r2SCAN meta-GGA gives Ga substituting for Al in D019 YAl3 (P63/mmc) (1 in 18) (remark: doubtful: it includes the strain energy of another functional's geometry) a substitution energy E$_{sub}$ of -0.17 eV.